Calculated properties

Within DD-r²SCANH, the point defect N_S (site 1 of 6) in MgCd2S3 (magnesium cadmium sulfide) in P3m1, #156 (on 1 of 18 sublattice sites) is found to have a computed gap between the highest occupied and lowest unoccupied levels of 0.000 eV.
C substituting for N (site 2 of 2) in CdSiN2 in Pna21 (1 in 16) was studied in HISS, where its computed gap between the highest occupied and lowest unoccupied levels equals 1.836 eV, its total spin magnetic moment of the cell equals 1 Bohr magnetons and its maximum site-projected spin moment equals 0.417 Bohr magnetons.
The point defect Sb_In^0 (site 5 of 6) in AlIn6As2Sb5 in Cm, #8 (supercell of 42 atoms) was studied in r²SCAN+D3(BJ), where its computed gap between the highest occupied and lowest unoccupied levels equals 0.000 eV.
Within HSE06, the point defect Cd_Ga in ordered Ga0.2Al0.8P0.4As0.6 in R3m, #160 (on 1 of 4 sublattice sites) is found to have a computed gap between the highest occupied and lowest unoccupied levels of 0.000 eV.
Within PBEsol, a neutral Sb vacancy (site 4 of 6) in InAl5Sb6 in P3m1 (48-atom cell) is found to have a computed gap between the highest occupied and lowest unoccupied levels of 0.000 eV.
Within mTASK, the point defect As_N (site 7 of 8) in AlGa2B5N8 in R3m, #160 (12.5% As doping) is found to have a computed gap between the highest occupied and lowest unoccupied levels of 0.000 eV.
The point defect Zn_Te^0 (site 3 of 3) in ordered Mg0.25Zn0.75Se0.25Te0.75 in R3m, #160 (supercell of 32 atoms) was studied in PBEsol, where its computed gap between the highest occupied and lowest unoccupied levels equals 0.000 eV.
Within LDA, the point defect Bi_Ti in TiS (titanium sulfide) in I41md, #109 (on 1 of 18 sublattice sites) is found to have a computed gap between the highest occupied and lowest unoccupied levels of 0.000 eV.
Within r²SCAN+D3(BJ)-ATM, a neutral Ga-on-Sb antisite in GaSb in R-3m (28-atom cell) is found to have a computed gap between the highest occupied and lowest unoccupied levels of 0.000 eV.
Within LDA, the point defect Sn_Ge (site 1 of 3) in ordered Si0.5Ge0.5 in P-6m2, #187 (on 1 of 24 sublattice sites) is found to have a computed gap between the highest occupied and lowest unoccupied levels of 0.166 eV.
Bi substituting for Te (site 3 of 7) in HgZn7SeTe7 in Pm (1 in 14) was studied in M08-HX, where its computed gap between the highest occupied and lowest unoccupied levels equals 0.000 eV.
Within vdW-DF-cx, a neutral B vacancy in Na3BS3 in C2/c (28-atom cell) is found to have a computed gap between the highest occupied and lowest unoccupied levels of 0.000 eV.
Within PBEsol, the point defect As_Se in a sheet of Sn3S4Se2 (25% As doping) is found to have a computed gap between the highest occupied and lowest unoccupied levels of 0.000 eV.
The point defect Cu_Ga in LaGaGe (lanthanum gallium germanide) in P3m1, #156 (on 1 of 8 sublattice sites) was studied in WC, where its computed gap between the highest occupied and lowest unoccupied levels equals 0.000 eV.
A sheet of CoTeI was studied in HSE06, where its computed gap between the highest occupied and lowest unoccupied levels equals 0.000 eV.
The point defect As_Si in Ta2RuSi2 (tantalum ruthenium silicide) in C2/m, #12 (on 1 of 12 sublattice sites) was studied in MS0, where its computed gap between the highest occupied and lowest unoccupied levels equals 0.000 eV.